Q: What does r²SCAN+rVV10//rev-vdW-DF2 give for platinum (111) substrate carrying an adsorbed layer of atomic silicon (supercell area of 1.29 nm²)?
A: The mean energy of formation per adsorbate from SiH₄(g) and H₂(g) at 0.8 per nm² is -1.94 eV, the mean energy of formation per adsorbate from SiH₄(g) and H₂(g) at 2.3 per nm² is -1.87 eV, the mean energy of formation per adsorbate from SiH₄(g) and H₂(g) at 4.7 per nm² is -1.76 eV, the mean energy of formation per adsorbate from SiH₄(g) and H₂(g) at 5.4 per nm² is -1.67 eV, the mean energy of formation per adsorbate from SiH₄(g) and H₂(g) at 9.3 per nm² is -1.22 eV and the mean energy of formation per adsorbate from SiH₄(g) and H₂(g) at 15.5 per nm² is -0.85 eV.

Task: estimate the r²SCAN+rVV10 result for a top Hf atom (originally bonded to 6 F) carrying 1 acac (the surface has 1 F fewer) on HfF₄(100) (1.52 nm² supercell).
Answer: Bader charge of the Hf atom 2.89 e, sum of the Bader charges of the ligands -0.51 e, displacement of the Hf atom toward the vacuum 0.04 Å, bond length from the Hf atom to its nearest bonded surface atom 2.05 Å and number of remaining Hf–surface bonds 5